ZrTiS₂Se₂ [P3m1, #156] | r2SCAN-L (remark: doubtful: it includes the strain energy of another functional's geometry) | formation enthalpy: -1.47 eV per atom
HfCuZn₆ [P4/mmm, #123] | hybrid DFT (HSE06) | formation enthalpy: -0.10 eV per atom
MgAg₂SnS₄ [P4̄2m, #111] | DFT (r2SCAN) | formation enthalpy: -0.67 eV per atom
LiBaGaBi₂ [I4̄m2, #119] | hybrid DFT (HSE06) (remark: doubtful: it includes the strain energy of another functional's geometry) | formation enthalpy: -0.65 eV per atom
Pb₃Si₅ [Cm, #8] | LAK | formation enthalpy: 0.38 eV per atom
TiZrWN₃ [P6̄, #174] | MACE-MPA-0 (machine-learned potential) | formation enthalpy: -1.04 eV per atom
ordered Sn₀.₂₅Ge₀.₇₅S [Pm, #6] | r2SCAN+rVV10 | formation enthalpy: -0.39 eV per atom
InAlPAs [R3m, #160] | SG4 | formation enthalpy: -0.27 eV per atom
Pt2Co3 [R-3m] | DFT (r2SCAN) | formation enthalpy: -0.03 eV per atom
KInO₂ [R3m, #160] | RPA@r2SCAN | formation enthalpy: -1.82 eV per atom
K₂MgZn₂Se₄ [C2/m, #12] | DFT (PBEsol) | formation enthalpy: -1.00 eV per atom
Ca₂EuLa₃Zn₃In₃ [Imm2, #44] | PET-OMat-S (machine-learned potential) | formation enthalpy: -0.41 eV per atom
Ga7P3As3Sb [R3m] | DFT-LDA (remark: doubtful: it includes the strain energy of another functional's geometry) | formation enthalpy: -0.31 eV per atom
Sn₅C₃Si₂ [Cm, #8] | DFT-LDA | formation enthalpy: 0.68 eV per atom
Rb₃Cr₃Se₂S₄ [P1, #1] | hybrid DFT (HSE06) | formation enthalpy: -1.12 eV per atom
CSi₂ [C2/m, #12] | hybrid DFT (HSE06) (remark: doubtful: it includes the strain energy of another functional's geometry) | formation enthalpy: 0.26 eV per atom